DFT results

1. 4H-carborundum, complex formed by substitutional boron on the silicon site and substitutional aluminum on the silicon site (B(Si)–Al(Si)), 4H polytype, charge -1, Cs symmetry, local vibrational mode: the 2nd highest of 3, mostly of atoms other than the defect's B, in a phonon gap: r2SCAN (remark: its lab check passed, but had no case like this) Δω_harm (¹¹B→¹⁰B at defect B) 2.6 cm^-1
2. monoclinic zirconium oxide, complex formed by a hydrogen interstitial defect and substitutional lanthanum on the zirconium site (H(i)–La(Zr)), charge -2, C1 symmetry, local vibrational mode: the highest of 3: r2SCAN Δω_harm (H→D at the defect) -364.6 cm^-1, ν(H)/ν(D) (harmonic, H → D at the defect) 1.387
3. corundum (aluminium oxide), complex formed by a hydrogen interstitial defect and a hydrogen interstitial defect (H(i)–H(i)), charge 0, Ci symmetry, local vibrational mode: the 3rd highest of 5, a hindered rotation of H2, far from harmonic: r2SCAN change in harmonic vibrational wavenumber upon substituting deuterium for both hydrogen atoms in the defect -355.2 cm^-1, ratio of harmonic wavenumbers before and after replacing both H atoms in the defect with deuterium 1.396
4. wurtzite gallium mononitride, complex formed by a hydrogen interstitial defect and substitutional silicon on the gallium site (H(i)–Si(Ga)), charge 0, Cs symmetry, local vibrational mode: the 2nd highest of 11: r2SCAN Δω_harm (H→D at the defect) -401.9 cm^-1, ν(H)/ν(D) (harmonic, H → D at the defect) 1.377
5. monoclinic hafnium dioxide, complex formed by substitutional tin on the hafnium site and substitutional silicon on the hafnium site (Sn(Hf)–Si(Hf)), charge -2, C1 symmetry, local vibrational mode: the 3rd highest of 3: r2SCAN (remark: its lab check passed, but had no case like this; the structure may be metastable in r2SCAN; may lie within the host's longitudinal optical band) ²⁸Si→³⁰Si isotope shift of the harmonic frequency for the defect's Si atom -6.7 cm^-1
6. alpha-quartz silicon(IV) oxide (space group P3221, #154), complex formed by substitutional carbon on the silicon site and substitutional boron on the silicon site (C(Si)–B(Si)), charge 0, C1 symmetry, local vibrational mode: the 3rd highest of 6: r2SCAN (remark: its lab check passed, but had no case like this) Δω_harm (¹¹B→¹⁰B at defect B) 34.8 cm^-1
7. diamond cubic elemental silicon (space group Fd-3m, #227), complex formed by an oxygen interstitial defect and a fluorine interstitial defect (O(i)–F(i)), charge -1, Cs symmetry, local vibrational mode: the highest of 2, an asymmetric Si-O-Si stretch: r2SCAN isotopic shift in harmonic frequency when the defect's ¹⁶O is replaced by ¹⁸O -43.2 cm^-1
8. diamond-cubic germanium (space group Fd-3m, #227), complex formed by sulfur at a substitutional site and nitrogen at a substitutional site (S(Ge)–N(Ge)), at the measured lattice, charge +1, C3v symmetry, local vibrational mode: the only one, 2-fold degenerate: r2SCAN change in harmonic vibrational frequency on ¹⁵N labelling of the ¹⁴N atom of the defect -17.9 cm^-1
9. wurtzite zinc monoxide, complex formed by a hydrogen interstitial defect and substitutional magnesium on the zinc site (H(i)–Mg(Zn)), charge +1, Cs symmetry, local vibrational mode: the 7th highest of 7 found about its light atoms, in a phonon gap: r2SCAN (remark: its lab check passed, but had no case like this) change in harmonic vibrational wavenumber when magnesium-26 replaces magnesium-24 in the defect center -4.0 cm^-1
10. indium gallium zinc oxide (space group P2/m, #10), complex formed by the oxygen self-interstitial and substitutional aluminum on the gallium site (O(i)–Al(Ga)), Ga and Zn ordered in rows, charge +1, C1 but nearly Cs symmetry, local vibrational mode: the highest of 3, mainly a stretch of O-O: r2SCAN (remark: its lab check passed, but had no case like this; a nearby empty level may soften the modes too much) isotopic shift in harmonic frequency when the defect's ¹⁶O is replaced by ¹⁸O -29.8 cm^-1, harmonic ¹⁶O → ¹⁸O isotope shift for an O atom 1.34 Å from the defect O atom -30.1 cm^-1
11. HfZrO4 (space group Pc), Y on Hf's site next to interstitial H, polar orthorhombic phase, Hf and Zr in alternate (001) planes, charge -2, C1 symmetry, local vibrational mode: the 3rd highest of 3: r2SCAN Δω_harm (H→D at the defect) -288.6 cm^-1, ν(H)/ν(D) (harmonic, H → D at the defect) 1.348
12. beta-trisilicon tetranitride (space group P63/m, #176), complex formed by substitutional phosphorus on the silicon site and substitutional carbon on the silicon site (P(Si)–C(Si)), charge 0, C1 symmetry, local vibrational mode: the highest of 4, mainly a stretch of N-P: r2SCAN isotopic shift in harmonic frequency on replacing ¹⁴N with ¹⁵N at a site 1.54 Å from the defect's P -33.2 cm^-1